Calculated properties

Task: estimate the LAK on r2SCAN geometries result for a Ga atom (neighbours O at 1.84, 1.86, 1.88 and 1.88 Å; nearest metal In at 3.06 Å; 2.42 Å from the defect) at an O vacancy holding two H (charge +1; as two H on metals; the missing O was bonded to 2 In, 1 Ga and 1 Zn; nearest metals Ga at 1.7 Å, Zn at 2.0 Å, In at 2.6 Å, In at 2.9 Å and Ga at 3.1 Å) in amorphous InGaZnO4 with a low mass density of 5.53 g cm⁻³ (remark: a learned potential made the glass; the structure isn't a minimum in HSE06; this form is never the stable one in HSE06).
Answer: integrated s spin density within the atom's PAW sphere -0.004 electrons, l = 1 projected spin population in the atom's PAW augmentation sphere -0.006 electrons and l = 2 spin population in the atom's PAW augmentation sphere 0.000 electrons